Calculated properties

Ge13Si3 [Cm], neutral lithium interstitial, supercell of 32 atoms by GGA-PBE → largest displacement magnitude among host-lattice atoms 0.089 angstrom
CaGaN [P4/nmm], (100) surface, 3.5 Å film by GGA-PBEsol → electron affinity (EA) 2.2 eV
Si3GeC2 [C2] by GGA-PBEsol → atomic volume 13 Å^3/atom
Nb4FeSe8 [C2/m], two-dimensional crystal, 1-layer by PBE+D3(BJ) → ΔEf -0.8 eV/atom
B2 TiRu [Pm-3m], (110) surface, 13.1 Å film by LDA (remark: doubtful: it includes the strain energy of another functional's geometry) → surface energy γ 2.9 J/m^2
MoSTe [P6_3mc], tungsten atom occupying a molybdenum lattice site, sublattice concentration 1/8 by PBE0@PBE → calculated max. energy gap near EF 1.439 eV, calculated E_gap (HOMO-LUMO) 1.439 eV
fluorite-type Al2Cu, (1 1 0) face, thickness t = 10.1 Å by GGA-PBEsol → density of states within about 0.2 eV of the Fermi energy 0.336 states/eV per atom
β-FeB, (0 0 1) face, thickness t = 5.9 Å by GGA-PBEsol → density of states within about 0.2 eV of the Fermi energy 0.606 states/eV per atom, spin polarization P close to the Fermi level -50.19 %, max. atomic spin moment ms 1.944 Bohr magnetons
Nb3SnS8, sheet by GGA-PBE (remark: doubtful: the cell and its end members may not have kept one structure) → ΔE_mix vs. isostructural 2D SnS2 and 2D NbS2 63.71 meV/atom
MgZn5Se3Te3 [P3m1], neutral Se interstitial, 36-atom cell, from the pure elements by r²SCAN (remark: doubtful: it includes the strain energy of another functional's geometry) → defect formation enthalpy ΔHf 1.2 eV
Cu5Al [C2/m] by GGA-PBE → min. internuclear distance 2.551 angstrom
HfTiW2O8 [P1] by PET-OMat-S (machine-learned potential) → isotropic shear modulus μ (Hill approximation) 95.94 GPa, Young's modulus (Voigt–Reuss–Hill average) 249.4 GPa, highest Γ-point phonon frequency of the simulation cell 753.4 cm^-1, energy of mixing ΔE_mix (reference states: HfWO4 and TiWO4, both in space group Pc) 4.327 meV/atom, ν (Hill average) 0.300, polycrystalline longitudinal sound velocity 6.148 km s⁻¹
Ge3Si [P3m1], phosphorus atom occupying a germanium lattice site (site 5 of 6), sublattice concentration 1/24 by SCAN → calculated E_gap (HOMO-LUMO) 0.000 eV
GeTe [P63/mmc], (10-10) surface, 7.4 Å film by PW91 (remark: doubtful: it includes the strain energy of another functional's geometry) → surface energy γ 0.2 J/m^2
InI [Cmcm], sheet, 2 layers by rev-vdW-DF2 → ionisation energy 5.0 eV
CrGaO3 [R3c], germanium atom occupying a gallium lattice site, 12.5% Ge-doped by r²SCAN → total magnetic moment per cell 25 Bohr magnetons, max. atomic spin moment ms 3.078 Bohr magnetons
Ba2CuO3 [Immm] by GGA-PBEsol → atomic volume 17 Å^3/atom
LaLu3O4Cl4 [I4mm] by GGA-PBE → ΔEf -3.0 eV/atom
Al2AsBi [P3m1], (11-20) face, thickness t = 8.5 Å by HSE → calculated direct band gap 1.622 eV
InGaAlP3 [Imm2], neutral In-on-Ga antisite, 30-atom cell by GGA-PBE → average nearest-neighbor outward relaxation at the defect site 0.143 angstrom, largest displacement magnitude among host-lattice atoms 0.149 angstrom
In2GaAsSb2 [Imm2], (0 1 0) face, thickness t = 13.3 Å by GGA-PBEsol → work function 4.5 eV
BaNi2As2 [C2/m] by SevenNet-l3i5 (machine-learned potential) → ΔEf -0.7 eV/atom
ZrTiCu2 [P4/mmm] by MACE-MPA-0 (machine-learned potential) → isotropic shear modulus μ (Hill approximation) 27.52 GPa, Young's modulus (Voigt–Reuss–Hill average) 75.97 GPa, C11 116.2 GPa, C12 105.8 GPa, C13 93.16 GPa, C33 136.5 GPa
SnGe2Si9 [Cm] by PET-OMAD-S (machine-learned potential) → atomic volume 21 Å^3/atom